DFT results

Rb<sub>2</sub>Mn<sub>3</sub>S<sub>4</sub> [Ibam] by r2SCAN+rVV10 => net magnetic moment μ 0.00 μ_B/atom
MnNi<sub>2</sub>Pt<sub>3</sub> [Cmmm] by DFT-r2SCAN => net magnetic moment μ 0.40 μ_B/atom
Li<sub>6</sub>NiH<sub>8</sub> [Fm-3m] by DFT-r2SCAN => net magnetic moment μ 0.00 μ_B/atom
Ba<sub>2</sub>RhZrO<sub>6</sub> [Fm-3m] by DFT-r2SCAN => net magnetic moment μ 0.10 μ_B/atom
rhombohedral LaCeAl₂O₆ [R32] by r2SCAN+U => net magnetic moment μ 0.10 μ_B/atom
Fe3O4F2 [C2/m] by r2SCAN+U => net magnetic moment μ 0.00 μ_B/atom
Ce2VCdAs2O2 [P-4m2] by DFT-r2SCAN => net magnetic moment μ 0.62 μ_B/atom
Rb<sub>4</sub>La<sub>3</sub>PuSe<sub>8</sub> [R-3m] by r2SCAN+rVV10 => net magnetic moment μ 0.31 μ_B/atom
Ba<sub>3</sub>CaCo<sub>2</sub>O<sub>8</sub> [P-3m1] by r2SCAN+U => net magnetic moment μ 0.00 μ_B/atom
Ag5NpBr12 [P-1] by r2SCAN+rVV10 => net magnetic moment μ 0.00 μ_B/atom
NiCr<sub>5</sub>O<sub>9</sub> [P-3] by r2SCAN+U => net magnetic moment μ 0.00 μ_B/atom
CaMn7O12 [Im-3] by r2SCAN+U => net magnetic moment μ 1.35 μ_B/atom